Calculated properties

crystal, space group, system, functional, remark, result
zinc-blende GaAs, -, "interstitial W, total magnetic moment 1 μB for q = +1 and 0 μB for q = 0", DD-r²SCAN, -, (+1/0) level relative to the valence band maximum 0.92 eV; donor ionization energy (+1/0) 0.42 eV
Ta3N5 with an amorphous structure, -, "reaction Ta-N + CH3OH → Ta-OCH3 + H-N of one molecule with one Ta-N bond, at one representative 2.2 Å Ta–N bond, attacked Ta coordinated by 6 N, leaving N by 4 Ta at 97°, 112° and 122° to that bond", r²SCAN on r²SCAN+rVV10 geometries, the same calculation in r2SCAN+rVV10 missed its lab check on reaction energies; a learned potential made the glass; other bonds change too; the search is unsure in glasses with a metal; the molecule splits at another bond first, "reaction energy ΔE referenced to the isolated molecule and the bare glass, negative if favorable 4.43 eV"
"(Sr, Ge)-codoped w-GaN with Sr on 12.5% and Ge on 12.5% of cation sites", -, "cell relaxed to zero stress, single Ga36Sr6Ge6N48 SQS, all units switched together via the layered hexagonal phase", HSE06 on r²SCAN+rVV10 geometries, -, calculated energy gap (at the transition state) 1.93 eV
clean InAs(110) surface, -, "reaction AsH2C(CH3)3(g) → AsHC(CH3)3* + H* (dissociative adsorption; AsHC(CH3)3 goes to the In atom and H to the As atom) at two bonded surface atoms (bare In and bare As), surface supercell of 1.57 nm²", r²SCAN+rVV10, -, ZPE(TS) − ZPE(adsorbed state) -0.10 eV; ΔE_ZPE of the TS with respect to the separated reactants -0.09 eV; ZPE contribution to the adsorption energy of the precursor state before reaction 0.01 eV; ΔZPE of reaction (separated reactants → product) -0.01 eV
"layered hexagonal AlN alloyed with Ca and Hf (8.33% and 8.33% of the cation sublattice, respectively), flat layers imposed", -, "εxx = εyy = -1% referred to the wurtzite phase's (0001) plane, one SQS realization, Al40Ca4Hf4N48", HSE06 on r²SCAN+rVV10 geometries, not checked against measurements, relative energy (wurtzite film = 0) 433.9 meV per formula unit
"single Na adatom on Si(100)-(2×1), with one OH and one H on each dimer, and every OH on the same side of the row", -, -, GGA-PBEsol, the same calculation in r2SCAN+rVV10 missed its lab check on metal adatoms, adsorption energy referenced to the isolated gas-phase atom (negative if bound) -1.853 eV
"BAs:S (F-43m, N_S = 5.7×10²⁰ cm⁻³, 1.56% of As sites)", -, "neutral dopants arranged periodically, fixed undoped r2SCAN cell, without spin-orbit interaction", LAK on r²SCAN geometries, not checked against measurements, "Fermi energy referenced to the CBM (RBA, dopant-free host, same electron density) 0.193 eV; Fermi-level DOS of the undoped crystal in the rigid-band approximation (RBA) at the same electron density n 4.7e+21 per eV per cm³"
gaseous AlBr2, -, name: aluminium dibromide, binary-encounter-Bethe (BEB) theory on G0W0 levels//ωB97X-D3(BJ), this method missed its lab check, peak electron-impact total ionization cross section (TICS) 11.9 Å²
zinc-blende Ge0.5Si0.5, -, "interstitial Pt, ordered host, defect in charge state 0", r²SCAN + T-matrix, "not checked against measurements; the real, disordered material conducts heat much less well; rough, as an atom is too loosely held to be harmonic", "minimum resonant phonon-scattering frequency, sharp or broad, from the phase shifts δ(ω) 1.0 THz"
gas-phase protolysis Pt(MeCp)(CH3)I2 + HI → Pt(MeCp)I3 + CH4, -, -, transition-state theory with Eckart tunneling on ωB97M-V//ωB97X-D3(BJ), this method missed its lab check on rates, "log10 P_rxn (per collision, T = 100 °C, high-pressure limit) -23.7; log10 P_rxn (per collision, T = 200 °C, high-pressure limit) -19.7; log10 P_rxn (per collision, T = 300 °C, high-pressure limit) -17.0; log10 P_rxn (per collision, T = 400 °C, high-pressure limit) -15.2"
3C-SiC (F-43m) with V on 3.12% of the Si sites (1.5×10²¹ cm⁻³), -, "periodic array of neutral dopants, at the undoped r2SCAN lattice, site symmetry -42m, no spin-orbit coupling", HSE06 on r²SCAN geometries, "not checked against measurements; another form is close in energy, and other methods may prefer it", "E − E_VBM of the second-lowest minority-spin V d level in the conduction band, band average 3.63 eV; bottom of the second-lowest minority-channel V d state in the conduction band, referenced to the valence band top 3.63 eV; upper edge of the second-lowest spin-minority V d level lying in the CB, above E_VBM 3.63 eV; filling of the second-lowest minority-spin V d level in the conduction band 0.0 %; V share of the second-lowest minority-spin V d level in the conduction band 80 %"
amorphous HfO2 surface with F at an areal density of 6.7 atoms/nm², -, "surface Hf atom (bonded to 5 O and F, and to F of the adsorbate; 3.2 Å below the adsorbate-free surface's top heavy atom) beside reacted HF (split into F (on Hf) and H (on O)), coverage 0.84 × 10¹⁴ cm⁻²", r²SCAN+rVV10, "one small patch, and a learned potential made the glass; the surface is metastable, as it has a lower form; other products may be lower", Hf-O bond length (min) 2.06 angstrom; Hf-O bond length (max) 2.70 angstrom; interatomic distance between bonded Hf and F atoms 2.15 angstrom; surface–adsorbate Hf–F bond length 1.93 angstrom
amorphous indium gallium zinc oxide with an atomic ratio of In:Ga:Zn = 2:3:1, -, "O atom (bonded to 3 Ga; 3.21 Å from the defect) at interstitial H (charge -1; as H on metal; nearest metals Zn at 1.6 Å, Ga at 1.7 Å, Ga at 3.2 Å, Ga at 3.5 Å and Zn at 3.6 Å)", LAK on r²SCAN geometries, such values missed their lab check; a learned potential made the glass; usually not the lowest form at this charge, ¹⁷O quadrupolar coupling constant C_Q 5.79 MHz
"wurtzite AlN with Y on 25% of the cation sites, with the dopants filling adjacent basal planes in turn", -, "stress-free, Al36Y12N48 cell, uniform polarization reversal through the layered hexagonal structure", r²SCAN, not checked against measurements, barrier height for polarization switching 322.9 meV per formula unit; energy difference between the reversed and initial states at fixed dopant positions 0.1 meV per formula unit
pristine W(110), -, "ordered monolayer of the carboxylic acid C7H6O2 (R-COOH → RCOO* + ½ H2, R = phenyl)", r²SCAN+rVV10 on rev-vdW-DF2 geometries, "not checked against measurements; a small difference, which magnifies errors; at one density or more, a carboxylate has bent over, and binds through its carbon too; at one density or more, a ring has leant over, and binds through its carbons", differential reaction energy per molecule from 3.54 to 4.04 molecules/nm² (negative = favorable) -3.1 eV; differential reaction energy per molecule from 4.04 to 4.72 molecules/nm² (negative = favorable) -2.3 eV
otherwise clean GaN(10-10) with one Mg atom in the nearest like top site that isn't bonded to the site, -, "reaction CH3* + H* → CH4(g) (recombinative desorption) at two bonded surface atoms (Ga-CH3 and N-H), surface supercell of 1.32 nm²", r²SCAN+rVV10, -, d(C–H) at the TS (bond formed) 1.38 angstrom; d(Ga–C) at the TS (bond cleaved) 2.22 angstrom; d(N–H) at the TS (bond cleaved) 1.43 angstrom; minimum possible magnitude of the imaginary frequency at the saddle point 1523 cm^-1
amorphous indium gallium zinc oxide with an atomic ratio of In:Ga:Zn = 1:1:2, -, "Zn atom (neighbours O at 1.92, 1.94 and 2.07 Å; H at 1.62 Å; nearest metal Zn at 2.73 Å; 1.62 Å from the defect) at an O vacancy holding one H (charge -1; as H on metal; the missing O was bonded to 1 In, 1 Ga and 2 Zn; nearest metals In at 2.0 Å, Zn at 2.0 Å, Zn at 2.1 Å, Ga at 2.2 Å and Zn at 3.4 Å)", r²SCAN, "such values missed their lab check; a learned potential made the glass; metals trap two of the electrons, and in HSE06 such forms are almost never as stable as charge +1", nuclear quadrupole coupling constant C_Q of ⁶⁷Zn 18.3 MHz; quadrupolar asymmetry 0.14
amorphous indium gallium zinc oxide with an atomic ratio of In:Ga:Zn = 1:2:1, -, "O atom (neighbours In at 2.07 Å (which has 5 O), In at 2.09 Å (6 O), In at 2.12 Å (6 O)), non-defective cell, melt-quench realization 6, spectrum broadened by 1 eV, photon energies calibrated using the experimental ZnO peak", LAK with a full core hole on r²SCAN geometries, not checked against measurements; a learned potential made the glass, "σ_peak (O K-edge absorption, 1st of 3 peaks) 1.00 Mb; σ_abs at O K-edge peak 2 of 3 0.67 Mb; O K-edge XANES peak cross-section (peak 3 of 3) 0.67 Mb"
amorphous InGaZnO4 surface carrying 6.9 × 10¹⁴ OH/cm², -, "band of the O-H stretch of weakly hydrogen-bonded OH bonded to two Zn (one mode per cell) at the reacting site before the step O-SiH3* + H2O → O-SiH2(OH)* + H2 (earlier: SiH3(NiPr2) binds at O-H and loses NiPr2 as HNiPr2), simulation cell of 1.2 nm²", rev-vdW-DF2, "one small patch, and a learned potential made the glass", mean length of the bonds involved in the stretch 0.983 angstrom
W on Hf's site near the interface of monoclinic HfO2(001) on amorphous SiO2, -, "site 1.1 Å inside monoclinic HfO2, counted from interface 2, coordinated to 7 O", HSE, one site in one model; includes a wider rearrangement of the stack; this method missed its lab check, "trap energy above the monoclinic HfO2 valence band, -1/-2 transition 5.40 eV; EC(m-HfO2) − E(-1/-2) 0.28 eV; (-1/-2) charge transition level above the a-SiO2 VBM 6.01 eV; thermodynamic transition level (-1/-2), energy below the conduction band minimum of amorphous SiO2 1.46 eV"
Si vacancy with added 2 H near the interface of HfO2 on Si(001), -, "depth 3.1 Å in the Si, upper (001) face against HfO2, interface 1", HSE, one site in one model; one charge is only metastable; this method missed its lab check, "ε(+1/0) − E_VBM, Si -0.16 eV; ε(-1/-2) − E_VBM, Si 1.49 eV"
non-crystalline In-Zn oxide of metal composition In:Zn = 1:3, -, "O atom (bonded to 5 Zn; to 4 Zn without the defect; 2.65 Å from the defect) at interstitial H (charge -1; as H on metal; nearest metals Zn at 1.7 Å, Zn at 1.8 Å, Zn at 2.4 Å, Zn at 3.0 Å and Zn at 3.3 Å)", HSE06 on r²SCAN geometries, such values missed their lab check; a learned potential made the glass; it may ionize in a larger cell; usually not the lowest form at this charge, ¹⁷O quadrupolar coupling constant C_Q -2.84 MHz
"(La, Si)-codoped HfO2 in the antipolar Pbca structure (12.5% and 6.25% cation substitution, respectively, with compensating vacancies at 3.12% of O sites)", -, "σ = 0, single SQS configuration, Hf26La4Si2O62", r²SCAN, not checked against measurements, energy relative to the polar orthorhombic Pca2_1 phase -3.1 meV per formula unit
gas-phase protolysis transition state [Co(CH2CHCH2)(CO)3···HN(CH3)2]‡ leading to Co(N(CH3)2)(CO)3 + CH3CHCH2, -, along the singlet reaction coordinate, ωB97X-D3(BJ), -, r(Co–C) for the bond being broken 2.25 angstrom; Mayer bond order of the breaking Co–C bond 0.69; r(H–N) for the bond being broken 1.37 angstrom; Mayer bond order of the breaking H–N bond 0.30; incipient Co–N bond distance 1.95 angstrom; Mayer bond order (MBO) of the Co–N bond being formed 0.65
unsupported 6-cation-layer (100) slab cleaved from ferroelectric o-HfO2 (Pca21), -, "P ∥ c, bare 1×2 slab cell, 2 Nd-for-Hf substitution(s) and 1 O vacancy per 51 Å², dopants mid-film", r²SCAN+rVV10, not checked against measurements; the doped film is only metastable; includes a rearrangement of a face, ΔE_sol for host + hexagonal Nd2O3 → Nd-doped host + monoclinic HfO2 0.900 eV per Nd; unsigned change in vacuum-level step relative to the undoped film 0.77 eV
non-crystalline In-Zn oxide of metal composition In:Zn = 1:2, -, "O atom (bonded to 2 In and 2 Zn; 3.31 Å from the defect) at an O vacancy (charge 0; the missing O was bonded to 2 In and 1 Zn; nearest metals In at 1.6 Å, Zn at 1.6 Å, In at 2.1 Å, Zn at 2.9 Å and Zn at 3.2 Å)", HSE06 on r²SCAN geometries, "such values missed their lab check; a learned potential made the glass; the sign means little, as η is near 1", ¹⁷O quadrupolar coupling constant C_Q -2.61 MHz
bixbyite In2O3, Ia-3, "Mo on In's site next to interstitial F, charge +1, spin 1/2, on the In site with 6 O at a mean 2.19 Å, about C1 symmetry, nucleus: In with 6 O at 2.17 to 2.31 Å, 3.75 Å from the atom with the most spin", HSE, -, ¹¹⁵In nuclear quadrupole coupling constant 181 MHz; η_EFG 0.44; site spin magnetisation (Voronoi-cell integration) 0.004 electrons; l = 0 projected spin population in the atom's PAW sphere 0.002 electrons; atomic p spin population ρp (PAW sphere) 0.002 electrons; d contribution to the site's PAW-sphere spin magnetisation 0.001 electrons
reaction of the F⁻ anion with Si(OH)F2–GeH3 (model compound for SiGe) that cleaves the Si–Ge linkage in water, -, "3 additional explicit H₂O, etchant at 1 mol L⁻¹, associative reaction path", ωB97M-V/C-PCM//B3LYP-D4, this method missed its lab check; ωB97M-V's barriers for Ge and SiGe are far above those from measured etch rates, "ΔG‡(25 °C, largest rise from reactants or any earlier minimum) 45.8 kJ/mol; log₁₀(k_TST/s⁻¹) per bond (25 °C, [etchant] = 1 M) 4.8"
added Ta atom in a-InGaZnO4, -, "net charge +5, mean of the cells", DD-PBE0 on r²SCAN geometries, not checked against measurements; a learned potential made the glass; a saddle is unconfirmed; a lower path may be missing, "effective migration barrier over 10 Å, measured from the lowest site 5.98 eV"
RuTi, Pm-3m, "vacancy-mediated migration of Nb, substitutional on the Ti site, paired with V_Ti", RPBE on r²SCAN geometries, not checked against measurements, "vacancy–solute binding energy, positive for attraction 0.17 eV"
*SiH2I2 → *SiHI2 + *H on the Si/Ti-terminated Ti5Si3(0001) facet, -, -, harmonic transition-state theory on RPBE//rev-vdW-DF2, "the program warned about an electronic state; an adsorbate has partly split; the barrier may be too low, as DFT didn't follow the whole path; it probably has a faster way to split", log10 k_fwd (s⁻¹) at 200 °C 9.4; log10 k_fwd (s⁻¹) at 300 °C 10.0; log10 k_fwd (s⁻¹) at 400 °C 10.5
ordered Hf0.5Zr0.5O2, P21, "interstitial Ag, alloy with ordered site occupancies, growth conditions best suited to forming the defect, μ_Ag − μ_Ag(elemental) = 0 eV", r²SCAN with HSE06 band edges, a lower state may be missing; not checked against measurements, "defect formation energy ΔHD,q (q = +3, EF = EV) 0.45 eV; defect formation energy ΔHD,q (q = +2, EF = EV) 1.42 eV; defect formation energy ΔHD,q (q = +1, EF = EV) 2.84 eV; defect formation energy ΔHD,q (q = 0, EF = EV) 7.38 eV; formation energy for EF in the middle of the band gap 5.69 eV"